Calculated properties

SevenNet-0+D3(BJ) (machine-learned potential) run on TaAs (tantalum arsenide) [I41md], +1% [001] uniaxial strain finished: E_strained − E_unstrained = 0.624 meV atom⁻¹, σ (uniaxial, tension positive) = 1.148 GPa
PBEsol+SOC run on rock-salt tin(II) telluride, -1% (111) biaxial strain finished: E_strained − E_unstrained = 1.327 meV atom⁻¹, mean in-plane normal stress in the tension-positive convention = -0.690 GPa
WC run on Rb4SSe [P4/mmm], -1% (001) biaxial strain finished: E_strained − E_unstrained = 0.876 meV atom⁻¹, mean in-plane normal stress in the tension-positive convention = -0.324 GPa
r2SCAN run on In2Ga3NAs4 [R3m], +2% (0001) biaxial strain finished: E_strained − E_unstrained = 8.523 meV atom⁻¹, mean in-plane normal stress in the tension-positive convention = 2.961 GPa
PBEsol run on CaF2 [Fm-3m], +2% uniaxial strain along [110] finished: E_strained − E_unstrained = 1.562 meV atom⁻¹, σ (uniaxial, tension positive) = 1.879 GPa
MACE-MPA-0 (machine-learned potential) run on GaAl2N3 [Imm2], under uniaxial strain of +1.5% in the [001] direction, other dimensions fixed finished: E_strained − E_unstrained = 1.985 meV atom⁻¹, σ (uniaxial, tension positive) = 3.829 GPa
r²SCAN+rVV10 run on SrIn2O4 [Pnma], +1.2% uniaxial strain along [001] finished: E_strained − E_unstrained = 1.086 meV atom⁻¹, σ (uniaxial, tension positive) = 2.248 GPa
r²SCAN+D3(BJ) run on InGa3Te2Se2 [R3m], -1% biaxial strain in the (0001) plane finished: E_strained − E_unstrained = 1.721 meV atom⁻¹, mean in-plane normal stress in the tension-positive convention = -0.988 GPa
PBEsol run on chalcopyrite MgSiN2 [I-42d], +4.5% uniaxial strain along [110], other dimensions held finished: E_strained − E_unstrained = 19.68 meV atom⁻¹, σ (uniaxial, tension positive) = 12.98 GPa
PBEsol run on PbTe [P63/mmc], +1.2% biaxial strain in the (11-20) plane finished: E_strained − E_unstrained = 1.981 meV atom⁻¹, mean in-plane normal stress in the tension-positive convention = 0.784 GPa
SG4 run on Hg2Cd2Se3Te [Pm], +1.5% (100) biaxial strain finished: E_strained − E_unstrained = 2.986 meV atom⁻¹, mean in-plane normal stress in the tension-positive convention = 1.118 GPa
rigid-ion Morse (force field) run on geikielite (MgTiO3) [R-3], -1.5% uniaxial strain along [0001] finished: E_strained − E_unstrained = 1.796 meV atom⁻¹, σ (uniaxial, tension positive) = -3.617 GPa
PET-OMat-S (machine-learned potential) run on In4Ga3P3As4 [R3m], -3% [0001] uniaxial strain finished: E_strained − E_unstrained = 7.441 meV atom⁻¹, σ (uniaxial, tension positive) = -3.054 GPa
LDA run on HfSe2 (hafnium diselenide) [R-3m], +1.5% (0001) biaxial strain finished: E_strained − E_unstrained = 4.400 meV atom⁻¹, mean in-plane normal stress in the tension-positive convention = 1.964 GPa
PET-OMAD-S+D3(BJ) (machine-learned potential) run on Ba2AlTaO6 [Fm-3m], +1.5% uniaxial strain along [001] finished: E_strained − E_unstrained = 1.664 meV atom⁻¹, σ (uniaxial, tension positive) = 2.827 GPa
PBEsol+D3(BJ) run on MgCdHg3S5 [R3m], -3% (10-10) biaxial strain finished: E_strained − E_unstrained = 9.206 meV atom⁻¹, mean in-plane normal stress in the tension-positive convention = -2.006 GPa
r2SCAN run on Ba2ReH7 [Cm], +1.6% (001) biaxial strain finished: E_strained − E_unstrained = 1.776 meV atom⁻¹, mean in-plane normal stress in the tension-positive convention = 1.227 GPa
PBEsol run on MgZnO2 [P4/mmm], +3% [110] uniaxial strain finished: E_strained − E_unstrained = 4.577 meV atom⁻¹, σ (uniaxial, tension positive) = 5.045 GPa
SevenNet-0 (machine-learned potential) run on IrPS [P213], under uniaxial strain of +3.6% in the [001] direction, other dimensions fixed finished: E_strained − E_unstrained = 15.10 meV atom⁻¹, σ (uniaxial, tension positive) = 8.445 GPa
PET-OMat-S (machine-learned potential) run on BeZnS2 [P-4m2], -1.5% uniaxial strain along [001] finished: E_strained − E_unstrained = 1.039 meV atom⁻¹, σ (uniaxial, tension positive) = -1.256 GPa
r2SCAN run on epsilon1-Cu3Ge [Pmmn], +2% biaxial strain in the (010) plane (remark: doubtful) finished: E_strained − E_unstrained = 5.359 meV atom⁻¹
PET-OMAD-S (machine-learned potential) run on Mg2Si [Fm-3m], +2.4% uniaxial strain along [001] finished: E_strained − E_unstrained = 3.650 meV atom⁻¹, σ (uniaxial, tension positive) = 2.314 GPa
PET-OMAD-S (machine-learned potential) run on LaZnSi [P-6m2], +3% biaxial strain in the (0001) plane, other dimensions held finished: E_strained − E_unstrained = 22.21 meV atom⁻¹, mean in-plane normal stress in the tension-positive convention = 5.133 GPa
PBEsol run on CaO2 [C2/c], +3% uniaxial strain along [010], other dimensions held finished: E_strained − E_unstrained = 5.517 meV atom⁻¹, σ (uniaxial, tension positive) = 4.764 GPa